Task: estimate the PBEsol result for an antimony dopant on a cadmium site (site 1 of 2) in MgCd3Se2Te2 (No. 35) (sublattice concentration 1/12).
Answer: total magnetic moment per cell 0.926 Bohr magnetons and highest spin moment of any atom 0.267 Bohr magnetons

Task: estimate the r2SCAN result for neutral germanium on the tin site in BaSn2Ge2 (No. 139) (25-atom supercell).
Answer: average nearest-neighbor outward relaxation at the defect site -0.156 Å and greatest distance moved by any host atom 0.159 Å

Q: What does MACE-MPA-0+D3(BJ) (machine-learned potential) give for a neutral S vacancy in NaZnSO4F (C2/c) (32-atom cell, from the pure elements)?
A: The defect formation energy is 14.32 eV.

Task: estimate the PBEsol result for Hf4SnGe (No. 124).
Answer: enthalpy of formation -0.52 eV per atom